Simulation summary

crystal	symmetry	case	theory	result	measured
Ni-Co-Au-In compound Ni₄CoAu₂In₃	No. 6	-	DFT-HSE06	net magnetic moment 0.2 μB/atom	-
high-pressure clinoenstatite (MgSiO3)	C2/c	Bi substituting for Si, 1 in 8	DFT-r2SCAN	calculated widest gap near the Fermi level 3.225 eV; calculated gap between filled and empty levels 0.728 eV	undoped MgSiO3 (enstatite, Pbca): band gap = 8.8 eV (300 K, normal-incidence specular reflectance)
Y4N3	I4/mmm	-	DFT-r2SCAN	density of states within about 0.2 eV of the Fermi level 0.306 states/eV per atom	-
magnesium lead tin sulfide (MgPb₂Sn₂S₅)	No. 160	(112̄0) slab, 6.0 Å thin film	DFT (LDA)	ionization energy 4.7 eV	-